YTa7Se4 (yttrium tantalum selenide) [#12], close pair / r²SCAN+D3(BJ) / shortest Y–Y distance: 2.831 Å